We ran r2SCAN+rVV10 on Ga(tBu)3 adsorbed on α-cristobalite SiO2(101) with 4.9 single silanols per nm² (coverage 0.61 per nm², intact) and found that its adsorbate charge state from Bader charge analysis (net charge, electron gain negative) is 0.01 e and its adsorbate-induced shift of the vacuum level is 0.08 eV. When rutile TiO2 with 5 Zr for Ti in 8 formula units (one quasi-random cell, stress-free, space group Imm2, the ideal rutile cell's axes a ≤ b) is calculated with r2SCAN+rVV10 (remark: not checked against measurements), the cell length a is 4.771 angstrom, the b lattice parameter is 4.771 angstrom, the lattice constant c is 3.142 angstrom, the Vf.u. is 35.76 Å3 and the maximum absolute deviation of the lattice angles α, β, γ from 90° is 0.5 °. We ran r2SCAN meta-GGA on a Zn atom (bonded to 4 O; 3.17 Å from the defect) at an O vacancy (charge +2; the missing O was bonded to 1 In and 3 Zn; nearest metals In at 2.0 Å, Zn at 2.0 Å, Zn at 2.3 Å, Zn at 3.1 Å and Zn at 3.2 Å) in amorphous InGaZnO4 of low density (4.75 g/cm³) (remark: not checked against measurements; a learned potential made the glass; without the cell's charged background, about 0.2 eV higher per unit of positive charge; with the core hole its sign may differ) and found that its initial-state contribution to the Zn 1s binding energy shift from the average over Zn atoms in the defect-free film is 0.50 eV and its change in the atom's initial-state Zn 1s binding energy on introducing the defect is -0.13 eV. We ran DD-RSH-CAM on Ga on Dy's site in Dy2O3 (Ia-3) (on the 8a site with 6 O neighbours at a mean 2.28 Å) (remark: the carriers may be the host's own; a charge may not be stable; the host's gap may be too wide; 4f levels left out) and found that its (2+/0) transition level above the valence band is 1.61 eV and its (2+/0) transition level below the conduction band is 5.13 eV.